crystal & space group & case & method & result \\
\hline
Rb$_{2}$CdF$_{2}$I$_{2}$ & I4/mmm & -1.5% (001) biaxial strain, out-of-plane dimension fixed & SOGGA & E(ε) − E(0) 3.201 meV/atom; average in-plane stress (σ$_{xx}$ + σ$_{yy}$)/2 (tensile > 0) -1.117 GPa \\
Pb$_{2}$AlNbO$_{6}$ & Fm$\bar{3}$m & under +2.4% shear between [001] and [110] & DFT (r2SCAN) & E(ε) − E(0) 2.502 meV/atom; tangential stress 2.766 GPa \\
Ce$_{2}$N$_{2}$Se & P$\bar{3}$m1 & biaxially strained by -1% in the (0001) plane & r²SCAN+rVV10+SOC & E(ε) − E(0) 2.715 meV/atom; average in-plane stress (σ$_{xx}$ + σ$_{yy}$)/2 (tensile > 0) -2.409 GPa \\
YSeO$_{3}$F & P2$_{1}$/m & uniaxial strain ∥ [100]: -1.5% & PET-MAD-S 1.6 (machine-learned potential) & E(ε) − E(0) 1.900 meV/atom; σ$_{uniaxial}$ (tensile > 0) -2.417 GPa \\
Ag$_{4}$AuSn & C2 & uniaxial strain ∥ [001]: -3.6% & PET-MAD-S 1.6 (machine-learned potential) & E(ε) − E(0) 6.413 meV/atom; σ$_{uniaxial}$ (tensile > 0) -2.925 GPa \\
ordered Cd$_{0.6}$Hg$_{0.4}$Se & I$\bar{4}$m2 & uniaxial strain ∥ [100]: +2% & MACE-MPA-0+D3(BJ) (machine-learned potential) & E(ε) − E(0) 1.051 meV/atom; σ$_{uniaxial}$ (tensile > 0) 0.571 GPa \\
AlB$_{3}$N$_{4}$ & P$\bar{4}$m2 & uniaxial [110] strain of +3%, laterally clamped & DFT (PBEsol) & E(ε) − E(0) 9.899 meV/atom; σ$_{uniaxial}$ (tensile > 0) 16.40 GPa \\
ordered Mg$_{0.75}$Zn$_{0.25}$O & P3m1 & biaxially strained by +0.75% in the (0001) plane & mBEEF & E(ε) − E(0) 1.158 meV/atom; average in-plane stress (σ$_{xx}$ + σ$_{yy}$)/2 (tensile > 0) 1.943 GPa \\
4H-silicon carbide & - & uniaxial [11$\bar{2}$0] strain of +2.4%, laterally clamped & GFN1-xTB (tight binding) & E(ε) − E(0) 7.811 meV/atom; σ$_{uniaxial}$ (tensile > 0) 9.068 GPa \\
ordered Ga$_{0.25}$Al$_{0.75}$As$_{0.5}$P$_{0.25}$Sb$_{0.25}$ & Pm & biaxially strained by +0.5% in the (001) plane & PET-OMAD-S (machine-learned potential) & E(ε) − E(0) 0.508 meV/atom; average in-plane stress (σ$_{xx}$ + σ$_{yy}$)/2 (tensile > 0) 0.676 GPa \\
wurtzite CdS & P63mc & +0.75% shear strain between [0001] and [1-100] & WC & E(ε) − E(0) 0.069 meV/atom; tangential stress 0.112 GPa \\
ordered Mg$_{0.5}$Cd$_{0.5}$S & R3m & +1.5% (0001) biaxial strain, out-of-plane dimension fixed & CHGNet 0.3.0 (machine-learned potential) & E(ε) − E(0) 3.332 meV/atom; average in-plane stress (σ$_{xx}$ + σ$_{yy}$)/2 (tensile > 0) 1.402 GPa \\